We ran SCAN on ordered CoAl0.75Ga1.25 [No. 215] (remark: doubtful: it includes the strain energy of another functional's geometry) and found that its E_mix (ref. CoAl2 and CoGa2, both Fm-3m) is -20.28 meV atom⁻¹.